Calculated properties

[DFT-r2SCAN] La4PoTe3 [Pm-3m]: bulk modulus = 56 GPa
[HSEsol+SOC] BaHOBr [Pnma], (010) surface plane, t_film = 8.6 Å: electron affinity = 1.7 eV
[r2SCAN+D3(BJ)-ATM] KAt [Fm-3m]: calculated smallest direct gap = 3.638 eV
[HSE06+D3(BJ)] Bi3Se4 [R-3m], point defect P_{Se} (6-fold site), 1/16 substitution: density of states within about 0.4 eV of the Fermi level = 0.287 states/eV per atom
[DFT-r2SCAN] TlCdInBr6 [P312], (11-20) surface plane, t_film = 7.0 Å: surface energy = 0.1 J/m2
[DFT-PBEsol] BeCdSn2As4 [I-42m], point defect v_{Be}⁰, 32-atom host supercell, chemical potentials taken from the elemental phases: defect formation energy = 1.8 eV
[rVV10] W2MoSi5C8 [R3m]: density of states within about 0.4 eV of the Fermi level = 0.338 states/eV per atom
[DFT (LDA)] CrGa3 [P42/mnm], neutral Ga-on-Cr antisite, 32-atom cell (remark: doubtful): net spin moment of the cell = 0.000 μB, largest spin moment on one atom = 0.000 μB